DFT results

Calculations on Sr at the Zn position (SrZn) in ZnInGaO$_4$ (IGZO) (R3m, No. 160) (ordered structure, neutral charge state, defect concentration 1×10²⁰ cm⁻³) with HSE06 (partly with r2SCAN force constants) + T-matrix and Boltzmann transport (remark: the same calculation in r2SCAN missed its lab check; the real, disordered material conducts heat much less well) yield a mean phonon-defect scattering rate (0.5 THz) of 0.13 ns⁻¹, a mean phonon-defect scattering rate (1 THz) of 2.8 ns⁻¹, a mean phonon-defect scattering rate (1.5 THz) of 41 ns⁻¹, a mean phonon-defect scattering rate (2 THz) of 130 ns⁻¹, a mean phonon-defect scattering rate (3 THz) of 59 ns⁻¹ and a mean phonon-defect scattering rate (4 THz) of 45 ns⁻¹.